compound & symmetry & system & method & result & experimental value \\
\hline
orthorhombic HfTiO$_4$ & No. 26 & -0.75% biaxial strain in the (100) plane & DFT-r2SCAN & lowest zone-center optical phonon frequency (negative if imaginary) 34.29 cm-1; mean clamped-ion dielectric constant 3.458; orientationally averaged refractive index in the long-wavelength limit 1.859 & HfTiO4 (orthorhombic, Pbcn): refractive index = 2.2 (film, at 550 nm, annealed, XPS Hf:Ti 0.38:0.62) \\
half-Heusler HfNiSi & - & at 4 GPa & DFT-PBE & lowest zone-center optical phonon frequency (negative if imaginary) 245.9 cm-1; birefringence (n$_e$ − n$_o$) 0.000 & - \\